Simulation summary

r²SCAN+rVV10 run on wurtzite Al0.67Sc0.33N with Ca on 6.25% of the cation sites and compensating vacancies on 2.08% of the N sites, stress-free, one quasi-random Al29Sc16Ca3N47 cell finished: mean basal-plane Born effective charge of N (⊥ c) = -2.78 e, mean c-axis Born effective charge of N = -2.94 e
r²SCAN+rVV10 run on wurtzite AlN with Zn on 8.33% of the cation sites and Zr on 8.33% of the cation sites, (0001) film at +2% biaxial strain, one quasi-random Al40Zn4Zr4N48 cell finished: mean basal-plane Born effective charge of N (⊥ c) = -2.63 e, mean c-axis Born effective charge of N = -2.85 e
r²SCAN+rVV10 run on wurtzite GaN alloyed with Mg and Ti at 8.33% and 8.33% of the cation sites, respectively, (0001) film, ε_xx = ε_yy = +2%, single SQS cell (Ga40Mg4Ti4N48) finished: mean basal-plane Born effective charge of N (⊥ c) = -2.70 e, mean c-axis Born effective charge of N = -2.87 e
r²SCAN+rVV10 run on La-substituted wurtzite Al0.83Sc0.17N (16.7% cation-site substitution), zero pressure, one Al32Sc8La8N48 SQS finished: mean basal-plane Born effective charge of N (⊥ c) = -2.94 e, mean c-axis Born effective charge of N = -3.01 e
r²SCAN+rVV10 run on wurtzite GaN with Mg on 4.17% of the cation sites and Ti on 4.17% of the cation sites, stress-free, one quasi-random Ga44Mg2Ti2N48 cell finished: mean basal-plane Born effective charge of N (⊥ c) = -2.65 e, mean c-axis Born effective charge of N = -2.80 e
r²SCAN+rVV10 run on wurtzite GaN alloyed with Mg and Ta at 4.17% and 2.08% of the cation sites, respectively, zero pressure, one Ga45Mg2TaN48 SQS finished: mean basal-plane Born effective charge of N (⊥ c) = -2.63 e, mean c-axis Born effective charge of N = -2.78 e
r²SCAN+rVV10 run on wurtzite Al0.67Sc0.33N with Mg on 4.17% of the cation sites and O on 4.17% of the anion sites, stress-free, one quasi-random Al30Sc16Mg2N46O2 cell finished: mean basal-plane Born effective charge of N (⊥ c) = -2.75 e, mean c-axis Born effective charge of N = -2.92 e, mean basal-plane Born effective charge of O (⊥ c) = -2.25 e, mean c-axis Born effective charge of O = -2.54 e
r²SCAN+rVV10 run on wurtzite AlN alloyed with Sr and Zr at 8.33% and 8.33% of the cation sites, respectively, zero pressure, one Al40Sr4Zr4N48 SQS finished: mean basal-plane Born effective charge of N (⊥ c) = -2.67 e, mean c-axis Born effective charge of N = -2.83 e